With GGA-PBEsol, we obtain for the band of the Si-N stretch of NH2 bonded to Hf and Si (one mode per cell) at the reacting site after the step N-H* + HfCl4 → N-HfCl3* + HCl on amorphous Si3N4 with 4.3 NH2 and 4.3 NH per nm² (1.2 nm² cell) (remark: one small patch, and a learned potential made the glass; the product may have lower forms) an average interatomic distance in the bonds that stretch of 1.779 Å.
With HSE, we obtain for a Hf atom (bonded to 6 O at 1.94 to 2.56 Å; 2.5 Å from the defect's centre; 1.3 Å into the orthorhombic Hf0.5Zr0.5O2 from the interface) at an O vacancy (charge 0; 3.0 Å into the orthorhombic Hf0.5Zr0.5O2 from the interface) in a stack of o-Hf0.5Zr0.5O2(100) on a-SiO2 (remark: one small model of the interface; the alloy is an ordered stand-in) a ground-state Hf partial charge from intrinsic atomic orbitals of 1.41 e.
With harmonic transition-state theory on RPBE//rev-vdW-DF2, we obtain for the reaction MoH2Cp2* → MoHCp2* + H* on Mo(110) precovered with 6.8 O per nm² (1.75 nm² of surface per periodic cell) (remark: an adsorbate's ring lies on the surface, and has nearly left its metal; may be too fast, as any rise to the separated fragments isn't counted) a lg(k_fwd/s⁻¹) at 200 °C of 11.6, a lg(k_fwd/s⁻¹) at 300 °C of 11.9 and a lg(k_fwd/s⁻¹) at 400 °C of 12.1.
Calculations on Pca2₁ Hf0.5Zr0.5O2 with Ba on 6.25% and W on 6.25% of the cation sites (no applied stress, one SQS realization with cell contents Hf14Zr14Ba2W2O64) with HSE (remark: not checked against measurements) yield an average high-frequency dielectric constant ε∞ of 4.56.
With r²SCAN, we obtain for silicon dangling bond with two Si neighbors and one O neighbor, near the interface between Si(001) and HfO2 (0.4 Å into the Si from interface 1, the upper (001) face of Si against HfO2, total charge 0, reaction: Si-H → bare Si + H in a nearby bond) (remark: one path at one site in one model; the products have a lower arrangement; only H's modes are counted, with one too many at the saddle; the same calculation in HSE06 missed its lab check) a forward-barrier shift from zero-point motion with hydrogen of -0.048 eV, a ZPE(TS) − ZPE(initial state), D isotope of -0.034 eV, a zero-point vibrational energy correction to the reverse activation barrier, ordinary hydrogen (¹H) of -0.008 eV, a zero-point vibrational energy correction to the reverse activation barrier, deuterium isotope of -0.005 eV, a change in reaction energy due to zero-point energy, for hydrogen of -0.041 eV and a zero-point energy correction to the reaction energy, with deuterium of -0.029 eV.
Calculations on the etch step F2(g) → F (on 1 In and 1 O) + F (on 2 In), with the surface's In-O parted (F2 breaking its F-F bond) on bare bixbyite In2O3(111) (1.78 nm² cell) with HSE06-D3(BJ)//r²SCAN+rVV10 yield a computed E_gap (thin slab, incl. surface states, before reaction) of 2.35 eV, an energy of the highest occupied state of the initial slab, referenced to vacuum of -7.22 eV, an energy of the lowest unoccupied state of the initial slab, referenced to vacuum of -4.87 eV and a computed thin-slab band gap including surface states with the products adsorbed of 2.37 eV.
Calculations on S on O's site next to a vacancy of O in β-Ga2O3 (space group C2/m) (charge +1, spin 1/2, on the O site with 3 Ga at a mean 1.91 Å and the O site with 3 Ga at a mean 1.91 Å, about C1 symmetry, nucleus: Ga with 5 O at 1.90 to 2.05 Å, 3.43 Å from the atom with the most spin) with DD-PBE0 on HSE06 geometries (remark: this charge is never the stable one; the isotropic part lacks core polarization) yield an isotropic hf interaction constant a of ⁶⁹Ga of 203 MHz and a ⁶⁹Ga anisotropic hyperfine parameter b (A∥ = a + 2b) of 13.2 MHz.
Calculations on an H atom (neighbours Ga at 1.55 Å (which has 4 O), Ga at 1.73 Å (5 O); nearest O at 2.28 and 2.33 Å) at interstitial H (charge -1; as H on metal; nearest metals Ga at 1.5 Å, Ga at 1.7 Å, Ga at 2.9 Å, In at 3.0 Å and In at 3.3 Å) in amorphous In-Ga oxide (In:Ga = 1:1) with LAK on r²SCAN geometries (remark: such values missed their lab check, which had only other elements; a learned potential made the glass; usually not the lowest form at this charge) yield a quadrupolar coupling C_Q(²H) of 0.109 MHz and an asymmetry parameter η of the electric field gradient tensor of 0.16.
Calculations on an O atom (bonded to 2 Ge of the surface) of reacted N2O (split into N2 (with no bond to the surface) and O (on Ge)) on Ge(100)-(2×1), with one OH and one H on each dimer, and every OH on the same side of the row (coverage 0.78 per nm²) with PBEsol ΔSCF on r²SCAN+rVV10 geometries (remark: not checked against measurements; other products may be lower) yield an O 1s core-level shift (CLS) from the line of O bound to N in gas-phase N2O of -6.85 eV.
With r²SCAN+rVV10//rev-vdW-DF2, we obtain for the surface reaction CHC_ads → CH_ads + C_ads at the Al/Ru-terminated (110) surface of RuAl (remark: the same calculation in rev-vdW-DF2 missed its lab check; the slab's lower magnetic state isn't used) a forward activation barrier from the adsorbed reactant of 1.16 eV.
With RPBE ΔSCF on r²SCAN+rVV10 geometries, we obtain for a C atom (in C7H9Ru; bonded to H, 2 C and Ru; one of 4 alike) of the adsorbed product of the step Ru(EtCp)2 → Ru(EtCp)* + EtCp* on bare Ru(0001) (coverage 0.99 per nm²) (remark: its lab check passed, but had no case like this; the product may have lower forms) a C 1s binding energy (referenced to the Fermi level, calibrated to one measured line) of 284.37 eV.
With HSE06 on r²SCAN geometries, we obtain for a Ga atom (bonded to 5 O; to 6 O without the defect; 2.43 Å from the defect) at an O vacancy (charge +2; the missing O was bonded to 3 Ga; nearest metals Ga at 2.4 Å, Ga at 2.7 Å, Ga at 2.9 Å, Ga at 3.3 Å and Ga at 3.5 Å) in amorphous In-Ga-Zn-O (In:Ga:Zn = 1:4:1) (remark: such values missed their lab check; a learned potential made the glass) a ⁷¹Ga quadrupolar coupling constant C_Q of 19.5 MHz.
Calculations on Si on Ge's site next to a vacancy of Ge in rutile GeO2 (space group P42/mnm) (charge -2, spin 1, about C1 symmetry, nucleus: Si with 6 O at 1.76 to 1.81 Å, part of the defect, 5.4 Å from the atom with the most spin) with HSE (remark: the isotropic part lacks core polarization) yield a ²⁹Si principal hyperfine coupling constant (smallest in magnitude) of 11.6 MHz, a median-magnitude eigenvalue of A(²⁹Si) of 12.6 MHz and a largest-magnitude principal component of A(²⁹Si) of 13.0 MHz.
With HISS, we obtain for an As vacancy near the pseudomorphic In0.5Ga0.5As/InP(001) interface (9.6 Å deep in In0.5Ga0.5As from interface 2, site coordinated by 2 Ga and 2 In) (remark: one site in one model; one charge is only metastable; the defect moves or rebonds away from this site; not converged with the cell's size; the same calculation in HSE06 missed its lab check) a -1/-3 CTL relative to the In0.5Ga0.5As VBM of 1.26 eV and a -2/-3 CTL relative to the In0.5Ga0.5As VBM of 1.12 eV.
With RPBE//rev-vdW-DF2, we obtain for the reaction SiH3CH3* → SiH2CH3* + H* on Si-terminated NbSi2(10-12) precovered with 7.8 CH3O per nm² (1.53 nm² cell) (remark: the surface itself rearranges; the layer rearranges into a higher form than its reference, and a lower one may exist; the barrier may be far too high, as the top wasn't joined to the reactant; no saddle, as the path falls straight to the products) a barrier along the proposed path, relative to the gas-phase reactant of 2.28 eV.
Calculations on Mg on Al's site next to a vacancy of N in wurtzite AlN (space group P63mc) (charge -1, spin 1/2, about Cs symmetry, nucleus: Al with 3 N at 1.90 to 1.94 Å, 3.12 Å from the atom with the most spin, mean of 2 alike) with HSE (remark: the isotropic part lacks core polarization) yield a ²⁷Al principal hyperfine constant Aii (smallest in magnitude) of 75.9 MHz, an intermediate-magnitude principal value of the ²⁷Al hyperfine tensor of 79.6 MHz and a principal ²⁷Al hyperfine coupling of largest magnitude of 113 MHz.
With ωB97M-V//ωB97X-D3(BJ), we obtain for the reactant-side complex in the gas-phase protolytic ligand exchange TaF5 + CH3C(O)OH → Ta(CH3C(O)O)F4 + HF (S = 0) (remark: not checked against measurements) a ΔH(298 K) relative to separated reactants of -125.2 kJ/mol.
With LAK with a full core hole on r²SCAN geometries, we obtain for an O atom (neighbours Ga at 1.81 Å (which has 4 O), Zn at 2.00 Å (4 O), In at 2.08 Å (5 O); 2.46 Å from the defect) at an O vacancy (charge +2; the missing O was bonded to 1 In, 1 Ga and 1 Zn; nearest metals In at 2.2 Å, Ga at 2.5 Å, Zn at 2.7 Å, Zn at 2.7 Å and In at 3.5 Å) in amorphous In-Ga-Zn-O (In:Ga:Zn = 3:2:1) (remark: such values missed their lab check; a learned potential made the glass) an O K-edge absorption onset shift relative to the same atom without the defect of 0.34 eV and a ΔE_centroid (O K-edge XAS, relative to the same atom without the defect) of -0.17 eV.
Calculations on CH3OH* → CH3O* + H* on acac-precovered Rh(111) (1.3 acac/nm²) (1.57 nm² cell, acac: acetylacetonate) with rev-vdW-DF2 yield a stretched O-H bond length in the TS geometry (bond breaking) of 1.54 Å, a TS imaginary mode frequency with a frozen slab (absolute value) of 672 cm^-1, a q_Bader(ads) at the TS of -0.28 e and a ZPE correction to the forward barrier of -0.24 eV.
With r²SCAN with semicore states, we obtain for an O atom (bonded to 3 Ga at 1.83 to 1.89 Å) (the lower in coupling of 2 such) in amorphous oxide of Ga and Zn in the atomic ratio 5:1 (undefected host, quenched structure no. 6) (remark: such values missed their lab check; a learned potential made the glass) a C_Q (e²qQ/h) of ¹⁷O of 5.80 MHz.
With r²SCAN on HSE06 geometries, we obtain for a Ca atom occupying an Al lattice site (Ca_Al) in sapphire (Al2O3) (charge +2, spin 3/2, about C3 symmetry, nucleus: O with 4 Al at 1.85 to 1.99 Å, 2.65 Å from the atom with the most spin, mean of 3 alike) (remark: the ground state is unsure; in a test radical the isotropic part was over 25% off the all-electron value) a ¹⁷O hyperfine coupling (Axx + Ayy + Azz)/3 of -1.44 MHz and a uniaxial hyperfine constant b of the oxygen-17 nucleus (A∥ = a + 2b) of -1.89 MHz.
With RPBE, we obtain for Sn substituting for Ir at the Σ3 (112)[1-10] symmetric tilt grain boundary in CsCl-type IrAl (one solute atom per 0.88 nm²) (remark: not checked against measurements) a Rice-Wang change in work of separation per solute atom, solute at its most stable site on either fracture surface (negative if embrittling) of -4.25 eV.
With HSE, we obtain for Hf0.5Zr0.5O2 in the polar orthorhombic Pca2_1 structure with La replacing 12.5% and Ti replacing 6.25% of the cations, charge-balanced by vacancies on 3.12% of the O sites (fully relaxed (zero stress), one Hf13Zr13La4Ti2O62 SQS realization, single ferroelectric domain, Voigt axes 1 ∥ long lattice vector and 3 ∥ P counted from fluorite) (remark: not checked against measurements) a stiffness matrix element C11 of 282 GPa, a stiffness matrix element C22 of 345 GPa, a stiffness matrix element C33 of 346 GPa, a stiffness matrix element C23 of 121 GPa, a stiffness matrix element C13 of 87 GPa and a stiffness matrix element C12 of 119 GPa.
With PBE0-D3(BJ)//ωB97X-D3(BJ), we obtain for the gas-phase protolysis Co(tmeda)Cl2 + (CH3)3CNH2 → Co((CH3)3CNH)(tmeda)Cl + HCl (tmeda: tetramethylethylenediamine) (remark: the same calculation in ωB97M-V missed its lab check on transition metals' reaction enthalpies) a ΔHr(T = 298 K) of 130.5 kJ/mol.